When the rhodium interstitial (Rh$_\text{i}$) in beta-Si$_{3}$N$_{4}$ [P6$_{3}$/m] (N↑ − N↓ equivalent to 1 μB at q = 0 and 0 μB at q = -1) is calculated with r²SCAN (remark: the carrier changes its orbital on the way; from an extrapolated curve; such barriers missed their lab check, and real ones can be far lower), the classical activation energy for hole capture at charge -1, from the CC diagram is 1.06 eV.
When F on C's site next to a vacancy of Si in 4H-SiC [P63mc] (on the hexagonal site of Si and the quasi-cubic site of C, net spin 1 μB at charge +2 and 2 μB at charge +1) is calculated with r²SCAN (remark: may be a broken-symmetry spin state; such barriers missed their lab check, and real ones can be far lower), the classical activation energy for hole capture at charge +1, from the CC diagram is 0.01 eV and the hole capture barrier from Marcus theory (initial charge state +1) is 0.01 eV.
We ran HISS on a substitutional yttrium impurity at the hafnium site (Y$_\text{Hf}$) in o-HfO$_{2}$ [Pca2$_{1}$] (N↑ − N↓ equivalent to 1 μB at q = 0 and 0 μB at q = -1) (remark: the same atoms are lower as another defect; the carrier changes its orbital on the way; from an extrapolated curve; such barriers missed their lab check, and real ones can be far lower) and found that its classical activation energy for hole capture at charge -1, from the CC diagram is 0.01 eV.
We ran DD-r2SCAN on a vacancy on the gallium sublattice (V$_\text{Ga}$) in wurtzite GaN [P6$_{3}$mc] (N↑ − N↓ equivalent to 2 μB at q = -1 and 1 μB at q = -2) (remark: from an extrapolated curve; such barriers missed their lab check, and real ones can be far lower) and found that its classical electron-capture energy barrier from the crossing of the configuration-coordinate curves, initial charge -1 is 0.35 eV and its classical activation energy for hole capture at charge -2, from the CC diagram is 1.37 eV.
When a substitutional iridium impurity at the silicon site (Ir$_\text{Si}$) in α-quartz SiO$_{2}$ [P3$_{2}$21] (spin-polarized, total moment 0 μB at charge state +1 and 1 μB at charge state 0, not the lowest-energy structure but a metastable one at charge state 0) is calculated with r²SCAN (remark: such barriers missed their lab check, and real ones can be far lower), the classical activation energy for hole capture at charge 0, from the CC diagram is 0.16 eV and the hole capture barrier from Marcus theory (initial charge state 0) is 0.07 eV.
We ran r²SCAN on the tin–vacancy pair (V$_\text{Si}$–Sn$_\text{Si}$) in diamond cubic Si (N↑ − N↓ equivalent to 2 μB at q = 0 and 1 μB at q = -1) (remark: it has rearranged away from the named sites; the spin is unsure; such barriers missed their lab check, and real ones can be far lower) and found that its classical electron-capture energy barrier from the crossing of the configuration-coordinate curves, initial charge 0 is 1.03 eV, its Marcus barrier for conduction-band electron capture by the 0 charge state is 0.53 eV and its hole capture barrier from Marcus theory (initial charge state -1) is 1.58 eV.
When Co on Hf's site in HfZrO4 [Pc] (net spin 4 μB at charge +1 and 5 μB at charge 0, in a metastable form at charge +1) is calculated with DD-r2SCAN (remark: the same atoms are lower as another defect; may be a broken-symmetry spin state; the host also self-traps holes; from an extrapolated curve; such barriers missed their lab check, and real ones can be far lower), the classical activation energy for hole capture at charge 0, from the CC diagram is 0.02 eV and the hole capture barrier from Marcus theory (initial charge state 0) is 0.03 eV.
We ran DD-r2SCAN on a substitutional nitrogen impurity at the oxygen site (N$_\text{O}$) in monoclinic Ga$_{2}$O$_{3}$ (3-fold Ga-coordinated O site, mean distance 1.87 Å, total magnetic moment 0 μB for q = +1 and 1 μB for q = 0) (remark: a lower electronic state was found; from an extrapolated curve; such barriers missed their lab check, and real ones can be far lower) and found that its classical electron-capture energy barrier from the crossing of the configuration-coordinate curves, initial charge +1 is 0.07 eV and its Marcus barrier for conduction-band electron capture by the +1 charge state is 0.00 eV.
When a vacancy of Ga next to a vacancy of O in InGaZnO4 [P2/m] (with its cations ordered, on the O site with 2 Ga + 2 Zn neighbours at a mean 1.99 Å, net spin 1 μB at charge 0 and 0 μB at charge -1) is calculated with r²SCAN (remark: such barriers missed their lab check, and real ones can be far lower), the classical electron-capture energy barrier from the crossing of the configuration-coordinate curves, initial charge 0 is 0.35 eV, the Marcus barrier for conduction-band electron capture by the 0 charge state is 0.39 eV and the hole capture barrier from Marcus theory (initial charge state -1) is 0.00 eV.